According to harmonic transition-state theory on optB88-vdW//rev-vdW-DF2, the reaction RhCp(CO)2* + O* → RhCp(CO)* + CO2* on Rh(211) (remark: the same calculation in rev-vdW-DF2 missed its lab check on barriers; the saddle is only one stage's, and another may be higher; the barrier may be far too high, as the path may not begin at the reactant's lowest pose; DFT didn't follow the whole path) has a 300 °C reverse rate constant per site at unit coverages, log10(k/s⁻¹) of 3.7.
At the PBE0-D3(BJ)/SMD//B3LYP-D4 with 12 explicit outer waters level, the dissociation equilibrium [Sr(NH3)(H2O)8]²⁺ ⇄ H⁺ + [Sr(NH3)(OH)(H2O)5]⁺ + 2 H2O in aqueous medium (remark: the same calculation in ωB97M-V/SMD missed its lab check; the method's mean absolute error on like measurements is 2.2 log units) shows an acid ionization constant (pK_a) at 25 °C of 9.7.
According to PBEsol ΔSCF on HSE06+D3(BJ) geometries, an O atom (bonded to 1 H at 0.98 Å and 2 Hf at 2.11 to 2.12 Å; bonded to the added H; 6.4 Å into the amorphous HfO2 from the interface) at interstitial H (charge +1; 5.9 Å into the amorphous HfO2 from the interface) in a stack of amorphous HfO2 on single-layer MoS2 (remark: atoms' shifts narrowly missed their lab check; one small model of the interface) has an O 1s core-level shift relative to the same atom in the defect-free structure of 1.97 eV, an initial-state O 1s binding energy shift relative to the same atom in the defect-free structure of 1.24 eV and a final-state (screening) contribution to the O 1s binding energy shift relative to the same atom in the defect-free structure of 0.73 eV.
At the DFT (r2SCAN) level, a Si dangling bond (backed by one Ge, one O and one Si) near the interface of HfO2/SiO2 on Si0.75Ge0.25(001) strained to Si (0.6 Å into the Si0.75Ge0.25 from interface 1, the upper (001) face of Si0.75Ge0.25 against SiO2, total charge +1, reaction: Si-H → bare Si + H in a nearby bond) (remark: one path at one site in one model; the same calculation in HSE06 missed its lab check) shows a reverse reaction barrier of 0.76 eV.
According to HSE06 (relaxed in HSE06), one N atom replacing one O atom in a-In2O3 (at an O site with original In–O bond lengths of 2.15, 2.17, 2.20 and 2.33 Å) (remark: a learned potential made the glass; not checked against measurements, and a related check on crystals missed; one site in one model) has a defect correlation energy U_eff of 0.09 eV.
At the DFT (r2SCAN) level, an In atom (bonded to 5 O at 2.05 to 2.23 Å) in amorphous In-Ga-Zn oxide (In:Ga:Zn = 1:1:4) (defect-free, quenched sample 3) (remark: such values missed their lab check, which had only other elements; a learned potential made the glass; the sign means little, as η is near 1) shows a QCC C_Q for In-115 of 244 MHz and an asymmetry η_Q of the quadrupole coupling tensor of 0.98.
According to HSE06-D3(BJ)//r2SCAN+rVV10, the reaction BH3(g) → BH2* + H* (dissociative adsorption) at the two atoms of one dimer (bare Si and bare Si) on clean 2×1 surface of pseudomorphic Si0.25Ge0.75(001) with the Si in-plane lattice parameter (in-plane strain −3.0%) (2.36 nm² surface cell) (remark: not checked against measurements; one random arrangement of the alloy) has an adsorption energy before reaction, E(adsorbed) − E(separated) of -2.06 eV and an E(product) − E(separated reactants) of -1.99 eV.
At the hybrid DFT (HSE06) level, Ti-site Fe in anatase (titanium(IV) oxide) (charge-state-specific ground-state geometry) (remark: the supercell may bias an open shell's anisotropy; not checked against measurements) shows a formation energy at -2% (001) biaxial strain relative to the unstrained crystal, charge state -2, Fermi level at the valence band maximum of 370 meV and a ΔE^f (q = -2, E_F = E_v, σ ∥ [100], ε = -1%) of 81 meV.
According to DFT (r2SCAN), Lu2Ni2Al (space group Immm) (r2SCAN structure, axes a < b < c) has a ballistic-limit conductance per cross-sectional area, current crossing the (001) plane of 0.522 ×10¹⁵ S/m², a ballistic-limit conductance per cross-sectional area, current crossing the (100) plane of 0.675 ×10¹⁵ S/m², a ballistic-limit conductance per cross-sectional area, current crossing the (010) plane of 0.355 ×10¹⁵ S/m², a ballistic-limit conductance per cross-sectional area, current crossing the (110) plane of 0.597 ×10¹⁵ S/m², a ballistic-limit conductance per cross-sectional area, current crossing the (101) plane of 0.686 ×10¹⁵ S/m² and a ballistic-limit conductance per cross-sectional area, current crossing the (011) plane of 0.416 ×10¹⁵ S/m².
According to transition-state theory on RPBE//r2SCAN+rVV10, the etch step (*O)3SiF + Cl(g) → (*O)2SiClF + *O• (Cl• breaking the Si-O back bond, from the Si side) on α-cristobalite SiO2(101) surface with a coverage of 4.9 F/nm² (1.63 nm² surface cell) (remark: r2SCAN+rVV10 missed its lab check on barriers; a lower path may exist; semilocal DFT tends to lower or remove radicals' barriers; without the halogen atom's spin-orbit coupling) has a common logarithm of the rate in s⁻¹ per empty site for crossing the barrier from the gas at 1 Torr and 25 °C of -17.0, a common logarithm of the rate in s⁻¹ per empty site for crossing the barrier from the gas at 1 Torr and 250 °C of -7.8 and a common logarithm of the rate in s⁻¹ per empty site for crossing the barrier from the gas at 1 Torr and 600 °C of -2.8.
According to r2SCAN+rVV10//rev-vdW-DF2, rhodium(V) fluoride (RhF5) (space group P2_1/c) (remark: not checked against measurements; open d shells are described poorly without a U) has a heat of formation at 298 K from solid rhodium and F2 gas at 1 bar, with harmonic phonons of -1.538 eV atom⁻¹.
According to rev-vdW-DF2, an ordered monolayer of the phosphonic acid C2H7O3P (R-PO(OH)2 → RPO3H* + ½ H2, R = ethyl) on bare Cu(111) surface (remark: not checked against measurements; a small difference, which magnifies errors) has an incremental reaction energy per added molecule (3.64 → 4.55 nm⁻², negative if exothermic) of -1.7 eV and an incremental reaction energy per added molecule (4.55 → 5.21 nm⁻², negative if exothermic) of -0.6 eV.
According to r2SCAN+rVV10, polar orthorhombic (Pca21) ZrO2 with Y on 6.25% of the cation sites, Ge on 3.12% of the cation sites and compensating vacancies on 1.56% of the O sites (stress-free, one quasi-random Zr29Y2GeO63 cell) (remark: not checked against measurements) has a Hill average of the bulk modulus, K_H of 200 GPa and a shear modulus (Voigt–Reuss–Hill average) of 91 GPa.
At the RPBE on rescaled r2SCAN geometries level, a freestanding [111]-oriented nanowire, 1.97 nm in diameter, of columbium (Nb) (space group Im-3m) (temperature 300 K, axial current flow, 48 atoms in the 1D unit cell) (remark: not checked against measurements; the k-mesh may miscount a channel) shows a conductance in the ballistic limit of 33.5 G₀, a ballistic conductance per unit area of 0.840 ×10¹⁵ S/m², a ballistic conductance per area normalized to the bulk value of 0.457 and an electrical conductivity normalized to the bulk value for the same constant relaxation time of 0.259.
According to LDA on r2SCAN geometries, slip by 1/2[1-10] on the (111) plane in elemental silicon (Si) (space group Fd-3m) (shuffle-type slip, 10×10²⁰ e⁻/cm³ of free carriers) (remark: not checked against measurements) has an unstable stacking fault energy γ_usf with in-plane relaxation also allowed of 1253 mJ/m².
According to r2SCAN (VASP), Sn_Ga at the ISF on the (111) plane in gallium monophosphide (GaP) (space group F-43m) (in the q = +1 charge state) (remark: not checked against measurements; uncertain by about 0.005 eV from the potential step across the fault) has a dopant segregation energy at the site closest to the fault plane, taken from the side of the polar fault with the lower dopant energy, negative values meaning segregation is favored of -0.035 eV.
At the scalar-relativistic r2SCAN level, a two-atom system of uncharged Be and Rb in free space (lowest electronic state located, positive if the negative end points away from Rb) shows a dipole moment at R = 1.4 Å of 5.55 D, a dipole moment at R = 1.5 Å of 5.96 D, a dipole moment at R = 1.6 Å of 6.28 D, a dipole moment at R = 1.8 Å of 6.66 D, a dipole moment at R = 2 Å of 7.20 D and a dipole moment at R = 2.2 Å of 7.31 D.
According to B2GP-PLYP-D3(BJ)//ωB97X-D3(BJ), the gas-phase dissociative electron attachment e⁻ + ZnCl(iPr-amd) → ZnCl⁻ + iPr-amd (iPr-amd: N,N'-diisopropylacetamidinato) (remark: not checked against measurements) has a 0 K thermochemical threshold energy of 1.85 eV.
According to scalar-relativistic r2SCAN, a two-atom system of uncharged Cl and Zr in free space (lowest state identified, spin-unrestricted SCF) has a net number of unpaired spins at a separation of 1.2 Å of 3, a net number of unpaired spins at a separation of 1.3 Å of 3, a net number of unpaired spins at a separation of 1.4 Å of 1, a net number of unpaired spins at a separation of 1.5 Å of 1, a net number of unpaired spins at a separation of 1.6 Å of 1 and a net number of unpaired spins at a separation of 1.8 Å of 1.
According to rev-vdW-DF2, the reaction Ni(tmeda)Cl2* + Si* → Ni(tmeda)Cl* + SiCl* on Ni/Si-terminated NiSi(111) (tmeda: tetramethylethylenediamine) (remark: this method puts whole depositions too far uphill) has a reaction energy for separately adsorbed reactants and products of -1.75 eV.
At the DFT (r2SCAN) level, Si-site Tc in zinc blende SiGe (alloy with ordered site occupancy, spin-only moment 1 μ_B at charge state 0, 0 μ_B at charge state -1) (remark: such values missed their lab check) shows an E_rel (q = 0, from the q = -1 geometry) of 0.05 eV, a dimensionless Huang–Rhys coupling constant S for the defect relaxing in charge state 0 from its charge -1 geometry of 1.9, a 1D effective phonon energy ħΩ, charge 0, 0/-1 CCD of 25 meV, an E_rel (q = -1, from the q = 0 geometry) of 0.05 eV, a dimensionless Huang–Rhys coupling constant S for the defect relaxing in charge state -1 from its charge 0 geometry of 1.9 and a 1D effective phonon energy ħΩ, charge -1, 0/-1 CCD of 26 meV.
At the RPBE//rev-vdW-DF2 level, O adatom on Ru(0001) precovered with 5.9 O atoms per nm² (surface cell area 1.02 nm²) (remark: the same calculation in rev-vdW-DF2 missed its lab check on clean surfaces) shows a formation energy relative to H2O(g) and H2(g) of 0.50 eV and an adsorption energy penalty vs. the clean surface (positive = weaker binding) of 0.68 eV.
According to DFT (r2SCAN), fcc Ir(111) roughened by 0.25 monolayer of its own atoms on random lattice sites (mean of 2 samples, 102 Å² surface cell) (remark: not checked against measurements) has a share of surface-reflected electrons that conserve k∥ of 0.35 and an interband share of electron reflection of 0.52.
At the DFT-PBEsol level, a (101) superlattice of rutile TiO2 and HfO2 (1 and 1 cation planes in turn, stress-free, space group Pc, the ideal rutile cell's axes, single domain at 0 K and fixed strain) (remark: the same calculation in r2SCAN+rVV10 missed its lab check; the cell is polar, so this may be a frozen ferroelectric's response; undoped rutile TiO2 comes out much too soft) shows an effective dielectric permittivity across the layers for a field swing of ±1 MV/cm of 51.6, a polarization induced by 1 MV/cm (normal to the layers, in the stiffer sense) of 4.47 μC/cm², an energy density stored at 1 MV/cm (normal to the layers, in the stiffer sense) of 2.23 J/cm³, a polarization induced by 1 MV/cm (normal to the layers, in the softer sense) of 4.49 μC/cm² and an energy density stored at 1 MV/cm (normal to the layers, in the softer sense) of 2.23 J/cm³.
According to r2SCAN+rVV10, H2O adsorbed on a full inhibitor layer of bis(dimethylamino)dimethylsilane (bound by SiMe2(NMe2)2 + H* → SiC4H12N* + C2H7N; 1.8 per nm²) on a-Al2O3 with an OH site density of 7.2 sites/nm² (1.11 nm² supercell) (remark: one patch of a glass that a learned potential made; the slab has a lower form) has a supercell dipole moment change due to adsorption, positive when the positive end points to the vacuum of 0.26 e Å, a zero-point vibrational energy correction to E_ads of 0.13 eV and a ΔS_ads (harmonic, 250 °C, 1 bar) of -161 J/(mol K).
At the DFT (r2SCAN) level, gallium-doped wurtzite Al0.67Sc0.33N (8.33% of cation sites) ((0001) film, +3% biaxial strain, one Al28Sc16Ga4N48 SQS, single-domain) (remark: not checked against measurements) shows a piezoelectric coefficient e33 of 3.48 C/m2, a piezoelectric coefficient e31 of -0.63 C/m2, a piezoelectric coefficient e15 of -0.06 C/m2 and an e31,f of -3.53 C/m2.
At the r2SCAN+rVV10 level, a short-circuited SrRuO3/BaTiO3/SrRuO3 (001) capacitor with a tetragonal P4mm film and RuO2-terminated electrodes (9 cation layers, BaO-terminated, cubic perovskite SrRuO3 strained to match the film, abrupt interfaces, single domain) (remark: not checked against measurements) shows a minimum principal strain of the electrode matched to the film (tensile positive) of 1.2 % and a maximum in-plane principal strain applied to the electrode to match the film (positive for tension) of 1.2 %.
At the HSE06 ΔSCF on r2SCAN geometries level, a Zn atom (neighbours O at 1.94, 1.95, 1.95 and 2.06 Å; nearest metal Ga at 3.10 Å; 2.58 Å from the defect) at interstitial H (charge +1; as a hydroxyl; nearest metals Zn at 2.5 Å, In at 2.5 Å, Ga at 2.5 Å, Zn at 2.6 Å and In at 2.7 Å) in a-InGaZnO (In:Ga:Zn = 1:3:2) (remark: not checked against measurements; a learned potential made the glass; without the cell's charged background, about 0.2 eV higher per unit of positive charge) shows a XPS chemical shift ΔE_b of the Zn 2p level relative to its mean in the defect-free film of 0.22 eV.
According to r2SCAN with spin–orbit coupling + Boltzmann transport with a constant mean free path, Al3Pt5 (space group Pbam) (r²SCAN geometry, c < a < b setting) (remark: the same calculation in r2SCAN missed its lab check) has an ordinary Hall coefficient for B ∥ a and ω_cτ ≪ 1 at 295 K (R_H < 0 for electrons) of -9.37 ×10⁻¹⁰ m³/C, a low-field Hall coefficient R_0 for H ∥ b at T = 295 K of -4.54 ×10⁻¹⁰ m³/C, a low-field ordinary Hall coefficient R_H at 295 K for B ∥ c of -1.68 ×10⁻¹⁰ m³/C and an ordinary Hall coefficient R_0 in the weak-field limit at 295 K, averaged over directions (negative for electron-like carriers) of -5.20 ×10⁻¹⁰ m³/C.
According to B3LYP-D4/C-PCM with no outer waters, the C7H4NO4⁻ anion in water (singlet, protonated at ring N; ligand, in any protonation state: dipicolinate) has a nitrogen–hydrogen bond length for the most positive hydrogen of 1.030 Å and a zero-point energy (ZPE) of 278.2 kJ/mol.
At the DFT (r2SCAN) level, interstitial F in amorphous In-Ga-Zn oxide (In:Ga:Zn = 1:4:1) (at a site where it rests at charge -1 as a fluoride ion, with F bonded to Ga at 1.99 Å, Zn at 2.08 Å, Ga at 2.29 Å, Fermi level at the conduction band minimum, against ½F2) (remark: a learned potential made the glass; not checked against measurements; one site in one model) shows a formation energy of the defect in the -1 charge state of -3.78 eV.
At the RPBE//rev-vdW-DF2 level, H adatom on Mo(110) precovered with 4.6 CN per nm² (surface cell area 1.75 nm²) (remark: the same calculation in rev-vdW-DF2 missed its lab check on clean surfaces) shows a formation energy w.r.t. H2 gas of -0.37 eV.